First-principles data

Y₄PdAg (F4̄3m, No. 216)
functional: r2SCAN
remark: metallic, and in good metals electrons carry most of the heat
bulk modulus divided by modulus of rigidity: 2.36
compressional wave velocity: 3.95 km s⁻¹
shear-wave speed cs: 2.06 km s⁻¹
mean sound velocity vm: 2.30 km s⁻¹
Debye characteristic temperature: 231 K
κph,min: 0.51 W/m-K

K3Tl3CrBr8 (C2/m)
functional: r²SCAN+U+rVV10
Js: 0.085 T

Cu2HgSnTe3S (Cm)
functional: HSE06
calculated smallest direct band-gap energy Eg,dir: 0.43 eV
calculated energy gap including spin-orbit interaction: 0.23 eV
calculated lowest direct bandgap including spin-orbit interaction: 0.30 eV

BaAgCu₂Cl₆ (P1̄, No. 2)
functional: r²SCAN+U+rVV10
mean atomic volume: 26.4 A^3/atom